Simulation summary

Cd2SnSe4 (space group No. 121), Au_Cd center, 1 in 10 by HSE06 => computed widest gap near the Fermi level 0.943 eV, net spin moment of the cell 1 μB, largest spin moment on one atom 0.229 μB